DFT results

We ran PBEsol on Sr3CaGa2 (space group P4/mmm) and found that its B_0 is 23 GPa.

When CdZn5SSe5 (space group Cm, no. 8) is calculated with PET-OMAD-S (machine-learned potential), the B_0 is 61 GPa.

We ran PET-MAD-S 1.6 (machine-learned potential) on Al3As2Sb (space group P3m1) and found that its B_0 is 61 GPa.

We ran PET-OMat-S (machine-learned potential) on TaMoW6 (space group Cmmm, no. 65) and found that its B_0 is 276 GPa.